compound; space group; theory; remark; net moment [μB per atom]
Fe4 P2 Sc1; P42/mnm, No. 136; r2SCAN; -; 1.43
Mn12 Sc2 Si7; P-6, No. 174; r2SCAN; the magnetic order is undecided; 0.04
Mn3Al2B2; Cmmm; r2SCAN; -; 0.00
Ca1 I1 In1 O6; P-31c, No. 163; r2SCAN; -; 0.00